| compound | symmetry | case | functional | remark | result |
|---|---|---|---|---|---|
| Ga$_5$Al$_2$P$_2$As$_5$ | R3m | -1.5% uniaxial strain parallel to [1$\bar{1}$00] | GFN1-xTB (tight binding) | - | E(ε) − E(0) 1.385 meV per atom; uniaxial stress (tension positive) -1.292 GPa |
| ordered W$_{0.5}$Mo$_{0.5}$SeTe | P$\bar{6}$m2 | (0001) biaxial strain, ε = -0.75% | optB88-vdW | - | cell volume per atom 24.0 A^3/atom |
| CsWN2F | P4/mmm | - | PBEsol | - | cell volume per atom 14.3 A^3/atom |
| PbAl$_2$SnO$_6$ | I$\bar{4}$2m | - | LAK | - | effective mass of electrons 0.68 mₑ |
| Li$_2$Mn$_3$TeO$_8$ | P6$_3$mc | - | r2SCAN | - | highest spin moment of any atom 4.030 μB |
| CuBiOTe | P4/nmm | +1.5% uniaxial strain parallel to [001] | PBE | doubtful | density of states N(E) averaged over approximately E$_F$ ± 0.2 eV 0.107 states/eV per atom |
| EuAu2Sn | Fm-3m | -1.2% biaxial strain in the (110) plane | PBEsol | - | cell volume per atom 21.5 A^3/atom |
| ordered Ga$_{0.75}$Al$_{0.25}$P$_{0.75}$Sb$_{0.25}$ | Pmm2 | - | GW (G0W0@PBEsol) | doubtful: the k-points may have missed a band edge, or a crossing of bands | computed band gap E$_g$ 1.35 eV |